We ran r2SCAN molecular dynamics on the recoil ejection of HfCl3 from the surface of initially bare amorphous HfO2, then modified (O replaced by 2 Cl: 7.5 per nm²) (kick along the outward normal to the group HfCl3 as a whole, which has 3 Hf-Cl bonds to the surface and whose Hf lies 1.39 Å below the highest atom, 1.19 nm² cell at 0 K, one trajectory after a recoil of 4.456 eV, the departing fragment being the kicked atoms with any ligands that hung on them, less any that have broken away) (remark: a learned potential made the glass) and found that its spin moment integrated in the departing fragment's atomic spheres at 32.04 fs is 0.00 μ_B, its spin moment integrated in the departing fragment's atomic spheres at 62.04 fs is 0.00 μ_B, its spin moment integrated in the departing fragment's atomic spheres at 95.04 fs is 0.00 μ_B, its spin moment integrated in the departing fragment's atomic spheres at 134.04 fs is 0.00 μ_B, its spin moment integrated in the departing fragment's atomic spheres at 173.04 fs is 0.00 μ_B and its spin moment integrated in the departing fragment's atomic spheres at 218.04 fs is 0.00 μ_B.